{"compound": "Ag4SnTe4", "space_group": "I-42m, No. 121", "method": "r²SCAN", "density of states N(E) averaged over approximately EF ± 0.2 eV [states/eV per atom]": 0.458}
{"compound": "Cu8Ge", "space_group": "I4/mmm, No. 139", "system": "+1% biaxial strain in the (001) plane", "method": "r²SCAN", "density of states N(E) averaged over approximately EF ± 0.2 eV [states/eV per atom]": 0.284, "ΔE vs. the undeformed cell [meV per atom]": 0.929, "mean in-plane normal stress in the tension-positive convention [GPa]": 1.302}
{"compound": "cubic SrNbO3", "system": "at 5 GPa", "method": "r²SCAN", "density of states N(E) averaged over approximately EF ± 0.2 eV [states/eV per atom]": 0.232}
{"compound": "RhGa2", "space_group": "Fm-3m, No. 225", "system": "on the lattice of RhSn2", "method": "GGA-PBEsol", "density of states N(E) averaged over approximately EF ± 0.2 eV [states/eV per atom]": 0.667, "mean Fermi speed [10⁵ m/s]": 6.356, "Hill-averaged shear modulus GH [GPa]": 18.04, "modulus of elasticity (Hill average) [GPa]": 42.06, "elastic constant C11 [GPa]": 41.54, "elastic constant C12 [GPa]": 10.67}
{"compound": "Sr2RuS4", "space_group": "I4/mmm, No. 139", "system": "at 4 GPa", "method": "HSE12", "density of states N(E) averaged over approximately EF ± 0.2 eV [states/eV per atom]": 0.197}
{"compound": "Ag3Pd3Sn2", "space_group": "R3m", "system": "+4.5% shear strain between [0001] and [1-100]", "method": "r²SCAN", "density of states N(E) averaged over approximately EF ± 0.2 eV [states/eV per atom]": 0.307, "ΔE vs. the undeformed cell [meV per atom]": 2.316, "tangential stress [GPa]": 0.953}
{"compound": "EuMg2Ag4", "space_group": "I4/mmm", "method": "GGA-PBEsol", "density of states N(E) averaged over approximately EF ± 0.2 eV [states/eV per atom]": 0.932, "spin polarisation near the Fermi level [%]": 63.03, "maximum site-projected spin moment [μ_B]": 6.540}
{"compound": "TiRu8", "space_group": "I4/mmm, No. 139", "method": "r²SCAN", "density of states N(E) averaged over approximately EF ± 0.2 eV [states/eV per atom]": 1.062}
{"compound": "MgIrRhAl", "space_group": "F-43m, No. 216", "system": "+3% biaxial strain in the (001) plane, other dimensions held", "method": "LDA", "density of states N(E) averaged over approximately EF ± 0.2 eV [states/eV per atom]": 0.282, "mean Fermi speed [10⁵ m/s]": 8.841, "ΔE vs. the undeformed cell [meV per atom]": 32.64, "mean in-plane normal stress in the tension-positive convention [GPa]": 12.04}
{"compound": "TaNbS", "space_group": "P4mm", "method": "vdW-DF-cx", "density of states N(E) averaged over approximately EF ± 0.2 eV [states/eV per atom]": 0.575}
{"compound": "FeCo4Sn5", "space_group": "P4/mmm, No. 123", "system": "on the lattice of FeCo4Ga5", "method": "OFR2", "density of states N(E) averaged over approximately EF ± 0.2 eV [states/eV per atom]": 0.770}
{"compound": "PuNi5", "space_group": "P6/mmm, No. 191", "method": "GGA-PBEsol", "density of states N(E) averaged over approximately EF ± 0.2 eV [states/eV per atom]": 2.231, "spin polarisation near the Fermi level [%]": 81.00, "maximum site-projected spin moment [μ_B]": 4.772}
{"compound": "Fe7Ni3", "space_group": "C2/m, No. 12", "method": "r²SCAN", "density of states N(E) averaged over approximately EF ± 0.2 eV [states/eV per atom]": 0.734, "spin polarisation near the Fermi level [%]": -66.23, "maximum site-projected spin moment [μ_B]": 2.826}
{"compound": "ordered NbS0.5Se0.5Te", "space_group": "P3m1, No. 156", "method": "BEEF-vdW", "density of states N(E) averaged over approximately EF ± 0.2 eV [states/eV per atom]": 1.068}
{"compound": "HfTa3Nb4", "space_group": "Cmmm, No. 65", "method": "MS-PBEl", "density of states N(E) averaged over approximately EF ± 0.2 eV [states/eV per atom]": 1.562}
{"compound": "TaAl3", "space_group": "Fm-3m, No. 225", "method": "GGA-PBEsol", "density of states N(E) averaged over approximately EF ± 0.2 eV [states/eV per atom]": 0.929, "mean Fermi speed [10⁵ m/s]": 3.740}
{"compound": "ordered PtS0.5Se0.5Te", "space_group": "R3m, No. 160", "method": "LDA (VWN)", "density of states N(E) averaged over approximately EF ± 0.2 eV [states/eV per atom]": 0.542}
{"compound": "Hf5W2", "space_group": "R-3m, No. 166", "method": "r2SCAN+D3(BJ)-ATM+SOC", "remark": "doubtful: the cells may differ in a second way, such as a distortion that only some of them made, so their differences needn't come from the stated change", "density of states N(E) averaged over approximately EF ± 0.2 eV [states/eV per atom]": 1.321}
{"compound": "TiOsFeAl", "space_group": "F-43m, No. 216", "system": "+3.6% biaxial strain in the (001) plane, other dimensions held", "method": "HSE", "density of states N(E) averaged over approximately EF ± 0.2 eV [states/eV per atom]": 0.265, "spin polarisation near the Fermi level [%]": 54.96, "maximum site-projected spin moment [μ_B]": 3.209}
{"compound": "Ag2HgSiSe3Te", "space_group": "Cm, No. 8", "system": "+1.5% biaxial strain in the (010) plane, other dimensions held", "method": "GGA-PBEsol", "density of states N(E) averaged over approximately EF ± 0.2 eV [states/eV per atom]": 0.070, "ΔE vs. the undeformed cell [meV per atom]": 4.120, "mean in-plane normal stress in the tension-positive convention [GPa]": 1.663}
{"compound": "YRu2Hg3", "space_group": "P6/mmm, No. 191", "method": "r²SCAN", "density of states N(E) averaged over approximately EF ± 0.2 eV [states/eV per atom]": 0.661, "spin polarisation near the Fermi level [%]": -34.63, "maximum site-projected spin moment [μ_B]": 1.182}
{"compound": "PtLi8", "space_group": "I4/mmm, No. 139", "method": "LDA", "density of states N(E) averaged over approximately EF ± 0.2 eV [states/eV per atom]": 0.405}
{"compound": "Mg2Pt4B", "space_group": "Cmmm, No. 65", "system": "at 9 GPa", "method": "SCAN", "density of states N(E) averaged over approximately EF ± 0.2 eV [states/eV per atom]": 0.285}
{"compound": "FePt4Zn", "space_group": "P4/mmm", "system": "-3% biaxial strain in the (001) plane", "method": "LDA", "density of states N(E) averaged over approximately EF ± 0.2 eV [states/eV per atom]": 0.669, "spin polarisation near the Fermi level [%]": -0.34, "maximum site-projected spin moment [μ_B]": 2.731, "local orbital moment on the most magnetic species [μ_B]": 0.050, "ΔE vs. the undeformed cell [meV per atom]": 29.21, "mean in-plane normal stress in the tension-positive convention [GPa]": -12.01}